According to HSE, trigonal Ge3TeSe2 (space group P3m1, trigonal) has a calculated bandgap of 0.69 eV.
At the r²SCAN level, tetragonal Mg7Ag16TlO32 (space group I-4, tetragonal) shows a calculated bandgap of 0.00 eV.
In the lab, BaCeO3 (Pnma) shows an optical gap of 3.1 eV (powder, onset of absorption edge, air-annealed, optical transmission). At the HSE level, rhombohedral BaCeO3 (space group R-3c) shows a calculated bandgap of 4.13 eV.
According to B3LYP, tetragonal Be16Zn15PbSe32 (space group I-4, tetragonal) has a calculated bandgap of 2.67 eV.